Computed values

Formula, Case, Theory, Remark, "Solute segregation energy at the as-cleaved fracture surface, no redistribution to more stable sites, relative to a substitutional site in bulk Cu (negative means attraction to the surface) [eV]"
Au at the Σ9 (221)[1-10] symmetric tilt grain boundary in fcc Cu, one solute atom per 0.77 nm², DFT-r2SCAN, not checked against measurements, -0.55